Compound, Space group, Case, Method, Remark, Result
MnP-type nickel monosilicide, -, -, DFT-r2SCAN, -, longest Ni bond length in the first coordination shell 2.685 Å
IrPt2Ni5Si8, Pm, -2.4% biaxial strain in the (001) plane, DFT-PBEsol, -, longest Ni bond length in the first coordination shell 2.744 Å; lattice strain perpendicular to the (001) planes 1.805 %
monoclinic Co1 Ge2 Ni2 Pt1 Si2, #6, biaxially strained by -1% in the (010) plane, DFT-PBEsol, -, longest Ni bond length in the first coordination shell 2.801 Å; lattice strain perpendicular to the (010) planes 1.376 %
Fe3PtNi8, Pmmm, +1.5% biaxial strain in the (100) plane, DFT-PBEsol, -, longest Ni bond length in the first coordination shell 2.605 Å; lattice strain perpendicular to the (100) planes -1.758 %
orthorhombic Ni3 Pd1, #65, -, DFT-PBE, -, longest Ni bond length in the first coordination shell 3.133 Å
CoNi2Si6, Immm, +1.5% biaxial strain in the (001) plane, DFT-PBEsol, -, longest Ni bond length in the first coordination shell 2.345 Å; lattice strain perpendicular to the (001) planes -1.030 %
orthorhombic Cu1 Ni1, #65, -, DFT-PBE, -, longest Ni bond length in the first coordination shell 2.949 Å
CoPt4Ni3Si8, Pm, +0.8% uniaxial strain along [001], DFT-PBE, doubtful: the result may have an error that comes from the set-up or the analysis, longest Ni bond length in the first coordination shell 2.783 Å
monoclinic Ge2 Ni1 Pd1, #14, biaxially strained by +1.5% in the (001) plane, DFT-PBE, -, longest Ni bond length in the first coordination shell 2.961 Å; lattice strain perpendicular to the (001) planes -1.807 %
monoclinic Ge1 Ni3 Pt1 Si3, #6, [100] axis strained uniaxially by -1%, DFT-r2SCAN, -, longest Ni bond length in the first coordination shell 2.865 Å; mean transverse strain ε_trans 0.321 %
monoclinic Fe1 Mn2 Ni1, #10, biaxially strained by +0.8% in the (001) plane, DFT-PBE, doubtful, longest Ni bond length in the first coordination shell 2.545 Å; lattice strain perpendicular to the (001) planes -0.229 %
MgY2NiAg, Cmmm, +4.5% biaxial strain in the (100) plane, DFT-PBEsol, -, longest Ni bond length in the first coordination shell 3.205 Å; lattice strain perpendicular to the (100) planes -3.807 %